Simulation summary

CsVMo$_2$O$_8$ (P$\bar{3}$m1, no. 164), (10$\bar{1}$0) surface plane, 14.7 Å thick layer by v2-sregTM => total magnetic moment per atom 0.2 μB/atom
CrNbF$_6$ (P4/mmm, no. 123) by PBEsol => total magnetic moment per atom 0.2 μB/atom
CoPt3 (P4/mmm), (110) surface, 7.7 Å film by WC (remark: doubtful) => total magnetic moment per atom 0.7 μB/atom
BaCaMnCoO$_5$ (I4/mmm, no. 139) by HSE06 => total magnetic moment per atom 0.8 μB/atom
Fe$_2$CoNi$_3$ (P$\bar{3}$m1, no. 164), (11$\bar{2}$0) surface plane, 6.2 Å thick layer by r²SCAN => total magnetic moment per atom 1.7 μB/atom
Ti3Rh6FeCo2 (C2/m) by GAM (remark: not the ground state; doubtful: it relaxed to a cell whose proportions differ from the given one's by over 8%) => total magnetic moment per atom 0.7 μB/atom
TlCrO$_2$Cl$_2$ (Pmm2, no. 25) by LDA => total magnetic moment per atom 0.5 μB/atom
Mn$_3$PtNi$_4$ (C2/m, no. 12) by r²SCAN => total magnetic moment per atom 1.8 μB/atom